alpha-AlF3 (space group R-3c), N on F's site | DFT-HSE06 | emission width at 300 K (hole capture at charge -1): 0.90 eV
B-niobia (space group C2/c), point defect Ti_i | DFT-HSE06 (remark: a lower state may be missing; this method missed its lab check on levels) | emission width at 300 K (hole capture at charge +3): 0.74 eV
β-trisilicon tetranitride (space group P63/m), point defect Rh_Si | DD-RSH-CAM | emission width at 300 K (hole capture at charge -2): 0.69 eV
tetragonal barium titanium oxide, point defect Si_Ba | DD-RSH-CAM (remark: the perfect host is probably unstable at 0 K) | emission width at 300 K (hole capture at charge +1): 0.83 eV
AlN (aluminium nitride), point defect Sr_Al | DD-RSH-CAM (remark: a lower state may be missing; this method missed its lab check on levels) | emission width at 300 K (electron capture at charge 0): 0.62 eV
α-aluminium oxide (space group R-3c), point defect Na_Al | DFT-HSE06 | emission width at 300 K (electron capture at charge -1): 0.88 eV
ferroelectric LN, point defect Sn_Nb | DD-RSH-CAM (remark: a charge may not be stable; this method missed its lab check on levels) | emission width at 300 K (electron capture at charge 0): 0.81 eV
Si2ON2 (disilicon dinitride oxide) (space group Cmc21), point defect Ga_Si | DD-RSH-CAM (remark: a lower state may be missing; this method missed its lab check on levels) | emission width at 300 K (electron capture at charge 0): 0.83 eV
Dy2O3 (space group Ia-3), Ta on Dy's site, on the 24d site with 6 O neighbours at a mean 2.28 Å | DD-RSH-CAM (remark: a charge may not be stable) | emission width at 300 K (hole capture at charge +1): 0.73 eV
ZnInGaO4 (IGZO) (space group R3m), point defect Pb_Ga | DD-RSH-CAM (remark: a lower state may be missing; a charge may not be stable; this method missed its lab check on levels) | emission width at 300 K (hole capture at charge 0): 0.67 eV
tausonite (strontium titanium oxide), point defect Ru_Sr | DD-RSH-CAM | emission width at 300 K (hole capture at charge +1): 0.65 eV
ZrO2 (zirconium oxide) (space group P42/nmc), point defect Cr_i | DD-RSH-CAM (remark: a lower state may be missing; this method missed its lab check on levels) | emission width at 300 K (electron capture at charge +4): 0.80 eV